Computed values

## MnCr2TeO8 (Cmmm), (100) surface, 9.5 Å film
MACE-MPA-0 (machine-learned potential) results
remark: not the ground state
γ$_{surf}$: 1.2 J/m2

## Al$_{5}$NP$_{3}$As (Imm2), (100) surface, 5.6 Å thick film
rMS-RPBEl results
γ$_{surf}$: 0.9 J/m2

## La2AgCu (P4/mmm), (110) surface, 7.9 Å film
r2SCAN+SOC results
γ$_{surf}$: 0.9 J/m2

## YPd$_{2}$Sn (P6$_{3}$/mmc), (10-10) surface, 3.9 Å thick film
HISS results
remark: doubtful: it includes the strain energy of another functional's geometry
γ$_{surf}$: 1.6 J/m2

## PtAl3 (Pnma), (100) surface, 10.2 Å film
HSE12s results
remark: doubtful: it includes the strain energy of another functional's geometry
γ$_{surf}$: 1.6 J/m2

## LaCu$_{3}$P$_{2}$ (C2/m), (100) surface, 19.8 Å thick film
HISS results
remark: doubtful: it includes the strain energy of another functional's geometry
γ$_{surf}$: 1.6 J/m2

## AuSn$_{2}$ (C2/c), (001) surface, 4.3 Å thick film
vdW-DF2 results
remark: doubtful: it includes the strain energy of another functional's geometry
γ$_{surf}$: 0.2 J/m2

## Y2Zn2Al (P4/mbm), (100) surface, 13.8 Å film
r²SCAN results
γ$_{surf}$: 1.3 J/m2

## RuRh$_{2}$Co$_{2}$Al$_{5}$ (Cm), (010) surface, 6.2 Å thick film
r2SCAN+rVV10 results
remark: doubtful: it includes the strain energy of another functional's geometry
γ$_{surf}$: 2.7 J/m2

## Zr$_{5}$Se$_{4}$ (I4/m), (110) surface, 14.6 Å thick film
PBEsol results
γ$_{surf}$: 0.6 J/m2

## ScPd$_{2}$In$_{2}$ (P-3m1), (10-10) surface, 11.8 Å thick film
PBEsol results
γ$_{surf}$: 1.5 J/m2

## TiRuFeAl (F-43m), (110) surface, 8.4 Å film
PBEsol results
γ$_{surf}$: 2.6 J/m2

## Hf$_{2}$N$_{2}$Se (P6$_{3}$/mmc), (11-20) surface, 7.2 Å thick film
PBEsol results
γ$_{surf}$: 1.5 J/m2

## CoNi$_{3}$ (P-6m2), (11-20) surface, 3.7 Å thick film
EAM (force field) results
γ$_{surf}$: 2.1 J/m2

## PbPo (lead polonide) (Fm-3m), (110) surface, 7.0 Å thick film
r2SCAN+rVV10 results
γ$_{surf}$: 0.6 J/m2

## MnNi$_{5}$ (Cmmm), (010) surface, 5.2 Å thick film
HSEsol results
remark: doubtful: it includes the strain energy of another functional's geometry
γ$_{surf}$: 2.3 J/m2